Simulation summary

LDA run on tetragonal Cu2IN [I-4m2], neutral V_N center, 36-atom cell, from the pure elements (remark: doubtful) finished: formation energy E_f = 1.31 eV
vdW-DF-cx run on tetragonal Cl4K2Pd [P4/mmm], neutral V_Pd center, under +0.75% of biaxial strain in the (001) plane, 28-atom cell finished: total spin moment per cell = 2 μB, largest atomic spin magnetic moment = 0.317 μB
GGA-PBEsol run on ilmenite NiO3Ti [R-3], (0001) facet, 18.1 Å film finished: largest atomic spin magnetic moment = 1.466 μB
GGA-PBEsol run on rhombohedral AlInS3 [R3c], Pb_In center, 1 in 6 (remark: doubtful) finished: total spin moment per cell = 0.114 μB, largest atomic spin magnetic moment = 0.016 μB